{"compound": "hydroxyl-covered monoclinic ZrO2(-111) with a bridging OH density of 4.5 × 10¹⁴ cm⁻²", "system": "Br atom (bonded to H, and to Zr of the surface) of intact adsorbed HBr, areal coverage of 0.75 per square nanometer", "method": "HSE06 ΔSCF on r2SCAN+rVV10 geometries", "remark": "not checked against measurements; at best metastable, as a reacted form is lower", "Br 3d5/2 XPS chemical shift referenced to the Br atom bonded to H in the free HBr molecule [eV]": -0.94}